When CoInAlSe4 (space group I-4) is calculated with SevenNet-0 (machine-learned potential), the K0 is 27 GPa. We ran PBEsol on ZrPtAl (space group P-62m) and found that its K0 is 168 GPa. When SrCaMgH6 (space group P3m1) is calculated with PBEsol, the K0 is 51 GPa. When Al5N2PAs2 (space group R3m) is calculated with PET-MAD-S 1.6 (machine-learned potential), the K0 is 97 GPa. We ran rVV10 on BiSb5Te9 (space group P3m1) (fixed InSb5Te9 cell) and found that its K0 is 40 GPa. When Zr3Ta5N6 (space group C2/m) is calculated with r2SCAN, the K0 is 279 GPa. We ran MACE-MPA-0 (machine-learned potential) on CuHg2GaTe4 (space group I-4) and found that its K0 is 38 GPa. We ran PBEsol on Ga3AlP3As (space group Pmm2) and found that its K0 is 81 GPa.